Computed values

ωB97M-V//ωB97X-D3(BJ) predicts that the gas-phase ion-pair formation e⁻ + SiMe3(dmae) → SiMe3⁻ + dmae⁺ (rearranged) + e⁻ (dmae: 2-dimethylaminoethoxo) (remark: not checked against measurements) has a thermochemical threshold energy at 0 K of 9.02 eV.